Computed values

| formula | symmetry | system | functional | average outward displacement of the defect's nearest neighbors [Å] | maximum host-atom displacement Δr_max [Å] |
|---|---|---|---|---|---|
| Cd3Ga2GeO8 | Cm, No. 8 | neutral Ga on the Cd site (site 1 of 3), 28-atom supercell | r2SCAN meta-GGA | -0.281 | 0.625 |